Computed values

Formula	Case	Method	Remark	Result
the reaction Ir(C2H4)2(Cp)* → Ir(C2H4)2* + (Cp)* on Ir(111) precovered with 1.9 (Cp) per nm²	1.61 nm² cell	harmonic transition-state theory on RPBE//rev-vdW-DF2	the layer has a lower arrangement that the search missed; the path may rise further; any barrier to entering the layer is left out; only an estimate, as no saddle converged; may be too fast, as any rise to the separated fragments isn't counted	log10 of the reactive sticking coefficient at 300 °C, neglecting site blocking by the layer -23.2
reaction Zn(C2H5)2* → Zn(C2H5)* + C2H5* on Ru(0001) precovered with 3.1 Me-amd per nm²	1.59 nm² cell, Me-amd: N,N'-dimethylacetamidinate	harmonic transition-state theory on rev-vdW-DF2	this method missed its lab check on clean surfaces' barriers; any barrier to entering the layer is left out; may be too fast, as any rise to the separated fragments isn't counted	log10 of the reactive sticking coefficient at 300 °C, neglecting site blocking by the layer -0.9
cleavage of SiH3Cl* into SiH2Cl* and H* on the (100) face of Co/Si-terminated CoSi predosed with 3.2 Me-amd per square nanometre	1.56 nm² cell, Me-amd: N,N'-dimethylacetamidinate	harmonic transition-state theory on RPBE//rev-vdW-DF2	the layer has a lower arrangement that the search missed; the surface itself rearranges; the layer rearranges into a higher form than its reference, and a lower one may exist	log10 of the reactive sticking coefficient at 300 °C, neglecting site blocking by the layer -12.9
Al(CH3)2Cl* → Al(CH3)2* + Cl* on Sc-precovered Al/Sc-terminated Al3Sc(111) (10.3 Sc/nm²)	lateral cell area: 1.16 nm²	harmonic transition-state theory on rev-vdW-DF2	this method missed its lab check on clean surfaces' barriers; no saddle was found on the path; may be too fast, as any rise to the separated fragments isn't counted	log10 of the fraction of gas-phase collisions with the surface that lead to reaction at 300 °C 0.0
reaction MoH2Cp2* → MoH2(Cp)* + (Cp)* on Si-terminated tetragonal MoSi2(112) precovered with 6.1 Cl per nm²	lateral cell area: 1.65 nm²	harmonic transition-state theory on rev-vdW-DF2	this method missed its lab check on clean surfaces' barriers; the surface itself rearranges; the layer rearranges into a higher form than its reference, and a lower one may exist; the search may have missed a lower arrangement of the layer; may include a further rebuilding of the surface; DFT didn't follow the whole path; may be too fast, as any rise to the separated fragments isn't counted	log10 of the reactive sticking coefficient at 300 °C, neglecting site blocking by the layer -20.9
the reaction HCOOH* → HCOO* + H* on Mo(110) precovered with 10.7 CO per nm²	1.12 nm² cell	harmonic transition-state theory on rev-vdW-DF2	this method missed its lab check on clean surfaces' barriers; any barrier to entering the layer is left out	log10 of the reactive sticking coefficient at 300 °C, neglecting site blocking by the layer -4.6
elementary step SiCl4* → SiCl3* + Cl* on C54-phase TiSi2(111) (Si termination) with Cl pre-adsorbed at 10.3 per nm²	lateral cell area: 1.36 nm²	harmonic transition-state theory on rev-vdW-DF2	this method missed its lab check on clean surfaces' barriers; the layer has a lower arrangement that the search missed; the barrier may be too high, as the path starts above the reactants' lowest state; the surface itself rearranges; counts from the reactant's rearranged layer; the top may be too high, as its layer is in a higher form than the reactant's; may include a further rebuilding of the surface; the barrier may be too low, as DFT didn't follow the whole path; may be too fast, as any rise to the separated fragments isn't counted	log10 of the reactive sticking coefficient at 300 °C, neglecting site blocking by the layer -18.0
the reaction SiH4* → SiH3* + H* on Rh(111) precovered with 2.5 Me-amd per nm²	1.57 nm² cell, Me-amd: N,N'-dimethylacetamidinate	harmonic transition-state theory on r²SCAN+rVV10//rev-vdW-DF2	the same calculation in rev-vdW-DF2 missed its lab check on clean surfaces' barriers; the path may rise further; only an estimate, as no saddle converged; the slab's lower magnetic state isn't used	log10 of the reactive sticking coefficient at 300 °C, neglecting site blocking by the layer -1.4
SiH4(ads) → SiH3(ads) + H(ads) on Si-terminated PtSi(011), axes b < a < c, at an F precoverage of 5.7 nm⁻²	lateral cell area: 1.58 nm²	harmonic transition-state theory on rev-vdW-DF2	this method missed its lab check on clean surfaces' barriers; the layer has a lower arrangement that the search missed; the surface itself rearranges; counts from the reactant's rearranged layer; any barrier to entering the layer is left out	log10 of the reactive sticking coefficient at 300 °C, neglecting site blocking by the layer -5.3